Calculated properties

a t-ZrO2 (112) slab in vacuum (P42/nmc, 7 cation layers) (indices based on a 3.6 × 3.6 × 5.2 Å unit cell, bare surfaces) was studied in r2SCAN+rVV10 (remark: not checked against measurements), where its average bond length d_avg in cation layer 1 from the surface (mean of both sides of the slab) equals 2.095 angstrom, its average bond length d_avg in cation layer 2 from the surface (mean of both sides of the slab) equals 2.121 angstrom, its average bond length d_avg in cation layer 3 from the surface (mean of both sides of the slab) equals 2.191 angstrom and its average bond length d_avg in cation layer 4 from the surface (mean of both sides of the slab) equals 2.116 angstrom. a free-standing (111) film of 5 cation layers cut from polar orthorhombic (Pca21) HfO2 (polar axis c, at +3% biaxial strain, bare) was studied in r2SCAN+rVV10 (remark: not checked against measurements), where its average bond length in cation layer 1 from the positive polar surface equals 2.108 angstrom, its average bond length in cation layer 2 from the positive polar surface equals 2.125 angstrom, its average bond length in cation layer 3 from the positive polar surface equals 2.126 angstrom, its average bond length in cation layer 4 from the positive polar surface equals 2.131 angstrom and its average bond length in cation layer 5 from the positive polar surface equals 2.117 angstrom.